DFT results

## Te4Ti5(101) [I4/m, No. 87], film thickness 3.4 Å
DFT (LDA) results
density of states within about 0.2 eV of the Fermi energy: 1.009 states/eV per atom

## CdO3Sr2 [Immm, No. 71]
DFT-PBEsol results
V/N: 16.0 Å³/atom

## GeY(100) [Pnma, No. 62], film thickness 3.9 Å
hybrid DFT (HSE06) results
workfunction: 2.66 eV

## Cs2MgCl4 [I4/mmm], (001) surface, 8.4 Å film
TPSS results
ionization energy: 5.71 eV

## Ag2InMg2, (100) slab, approximately 8 Å thick, indexed in the ordered unit cell, with Hg on the outermost Ag sites
LDA (VWN) results
calculated E_gap: 0.00 eV

## SbSe3Te4Y8 [R-3m, No. 166], neutral C interstitial, 32-atom supercell, referenced to the pure elements
rev-vdW-DF2 results
remark: doubtful: it includes the strain energy of another functional's geometry
defect formation enthalpy ΔHf: 1.79 eV

## SeTe(100) [P2_12_12_1, No. 19], film thickness 9.5 Å
DFT-PBEsol results
ionization energy: 4.88 eV

## Pd3Rh [I4/mmm, No. 139], Co at the Pd position (site 1 of 2), 1 of 24 replaced
hybrid DFT (HSE06) results
remark: doubtful: it includes the strain energy of another functional's geometry
substitution energy E_sub: -0.98 eV